Calculated properties

PBE run on γ-TiAl (P4/mmm), at 8 GPa (remark: without LO-TO splitting) finished: ω_max(Γ) = 337 cm⁻¹